Q: What does DFT-r2SCAN give for YNi4As2 [P42/mnm]?
A: The 298 K rms displacement ⟨u_c²⟩^(1/2) of yttrium atoms is 0.069 Å, the root-mean-square displacement of yttrium perpendicular to the c axis at 298 K is 0.071 Å, the 298 K rms displacement ⟨u_c²⟩^(1/2) of nickel atoms is 0.077 Å, the root-mean-square displacement of nickel perpendicular to the c axis at 298 K is 0.081 Å, the 298 K rms displacement ⟨u_c²⟩^(1/2) of arsenic atoms is 0.063 Å and the root-mean-square displacement of arsenic perpendicular to the c axis at 298 K is 0.072 Å.

Task: estimate the r²SCAN+U result for monoclinic Mo1 O4 Zr1 [C2/m] (at 300 K).
Answer: lattice heat conductivity 20 W m-1 K-1, isotopically pure κph 21 W m-1 K-1, lattice thermal conductivity of a polycrystal with 100 nm grains 13 W m-1 K-1, phonon thermal diffusivity 7.9 mm²/s, constant-volume volumetric heat capacity ρc_v 2.59 MJ/(m³ K) and anharmonic phonon linewidth as a percentage of phonon frequency (weighted by heat capacity) 1.7

Task: estimate the DFT-r2SCAN result for Ag2MgSiSe3S [Cm].
Answer: piezoelectric stress coefficient e33 maximized over crystal orientation 0.30 C/m2, maximum d33 over all directions 7.5 pC/N, maximum shear piezoelectric coefficient d 13.6 pC/N, magnitude of the hydrostatic piezoelectric coefficient dh 0.6 pC/N, maximum longitudinal piezoelectric voltage coefficient g33* 95.5 mV m/N and largest electromechanical coupling k_t² 1.5 %

Task: estimate the PBEsol+SOC result for tetragonal Al4 Ir1 La2 Pt3 [P-4m2].
Answer: ωp (E ∥ a) 3.9 eV and ħω_p,c 2.4 eV

Q: What does DFT-r2SCAN give for orthorhombic Al1 As1 Te1 [Pca2_1] (at 600 K)?
A: The third- to second-order force ratio F3/F2 in percent at classical thermal displacements is 23, the four-phonon scattering as a percentage of all scattering of heat-carrying phonons is 16 and the percentage contribution of tunneling to thermal conductivity is 8.

Task: estimate the DFT-r2SCAN result for wadeite-type K2Si4O9 (at 600 K).
Answer: frequency at 50% cumulative lattice thermal conductivity for 100 nm grains 112 cm⁻¹ and frequency at 90% cumulative lattice thermal conductivity for 100 nm grains 499 cm⁻¹

Task: estimate the r²SCAN+SOC result for electrons in ZnSnAsP [I212121] (remark: The undoped crystal's own electrons and holes change the coefficient by 10 μV/K or more up to 10¹⁸ per cm³ at 900 K, and the second set's often at heavier doping and lower temperature too. Those values hang on the gap, and on giving electrons and holes the same relaxation time. r2SCAN usually makes a gap too narrow. HSE06 gives these bands a gap of 1.13 eV).
Answer: maximum power factor per unit relaxation time (PF/τ) for Seebeck magnitudes ≥ 100 μV/K at room temperature 0.92 ×10¹⁰ W/(m K² s)

Q: What does r²SCAN+rVV10 give for orthorhombic As2 Ba1 Mg1 Sr1 [Cmc2_1] (at 300 K)?
A: The frequency at 50% cumulative lattice thermal conductivity for 100 nm grains is 48 cm⁻¹ and the frequency at 90% cumulative lattice thermal conductivity for 100 nm grains is 113 cm⁻¹.

Q: What does r²SCAN+rVV10 and r²SCAN give for tetragonal Cd2 Mg1 Te4 Zn1 [I-4] (remark: signs depend on the cell's orientation)?
A: The piezoelectric coefficient e14 is -0.09 C/m2, the piezoelectric coefficient e15 is 0.01 C/m2, the piezoelectric coefficient e31 is 0.00 C/m2 and the piezoelectric coefficient e36 is -0.07 C/m2.

Q: What does DFT-r2SCAN give for trigonal Ga1 In1 O6 Te1 [P-31c]?
A: The √⟨u²⟩ per Cartesian component for In at 298 K is 0.062 Å, the √⟨u²⟩ per Cartesian component for Ga at 298 K is 0.064 Å, the √⟨u²⟩ per Cartesian component for Te at 298 K is 0.053 Å and the √⟨u²⟩ per Cartesian component for O at 298 K is 0.072 Å.

Q: What does DFT-r2SCAN give for tetragonal O5 Re1 Sm2 [P4/n]?
A: The Fröhlich α (electrons) is 2.42, the binding energy of the electron polaron is 137 meV, the polaron-renormalized electron effective mass is 1.7 m_e, the hole Fröhlich parameter αh is 3.50, the polaronic binding energy of a hole is 207 meV and the average longitudinal optical (LO) phonon energy is 56 meV.

Task: estimate the DFT-r2SCAN result for Tb5O4(SeO3)2Cl3 [C2/m].
Answer: vibrational free energy at 50 K 55 meV per atom, vibrational free energy at 100 K 52 meV per atom, vibrational free energy at 200 K 38 meV per atom, vibrational free energy at 298 K 16 meV per atom, vibrational free energy at 600 K -90 meV per atom and vibrational free energy at 1000 K -287 meV per atom